DFT results

- tetragonal gadolinium dicarbide(110) surface, 5.2 Å film: r2SCAN+rVV10 (remark: not the ground state) magnetic moment 2.35 μB/atom
- L10 MnGa(101) surface, 13.1 Å film: GGA-PBE magnetic moment 1.34 μB/atom
- tetragonal ferrous oxide [P42/mmc, no. 131]: PBE+U (remark: not the ground state) magnetic moment 2.00 μB/atom
- cubic ordered EuSe0.75S0.25 [Pm-3m, no. 221]: PW91 magnetic moment 3.48 μB/atom
- tetragonal Li2VCoP2 [P-4m2, no. 115]: r²SCAN magnetic moment 0.36 μB/atom
- cubic TiCo2Mn(110) surface [Fm-3m, no. 225], 6.0 Å film: LDA magnetic moment 0.95 μB/atom
- MgCoF4 [Cmmm], (010) surface, 9.9 Å film: GGA-PBEsol magnetic moment 0.50 μB/atom
- Ni3Fe [I4/mmm], (100) surface, 3.5 Å film: PW91 magnetic moment 1.28 μB/atom
- orthorhombic ordered Ta1.5Nb0.5CrC3 [Pmm2, no. 25]: GGA-PBEsol (remark: doubtful) magnetic moment 0.34 μB/atom
- LaSe, (001) film, about 9 Å thick, with Mn for the outermost La: GGA-PBE magnetic moment 1.57 μB/atom
- trigonal CoNi2(0001) surface [P-3m1, no. 164], 18.0 Å film: r²SCAN magnetic moment 1.08 μB/atom
- α-titanium(III) chloride, sheet, 3 layers: LDA magnetic moment 0.25 μB/atom
- Fe2SeTe [Pmmn]: GGA-PBEsol magnetic moment 0.79 μB/atom
- orthorhombic FePd3 [Pmmm, no. 47]: LDA magnetic moment 1.01 μB/atom [expt.: FePd3 (Cu3Au type, Pm-3m): saturation moment per atom 1.09 μB (0 K, ordered state)]
- tetragonal AuCuFe2Bi2 [P-4m2, no. 115]: AM05 magnetic moment 0.84 μB/atom
- orthorhombic TiTaO4(010) surface [Cmmm, no. 65], 6.7 Å film: GGA-PBEsol magnetic moment 0.15 μB/atom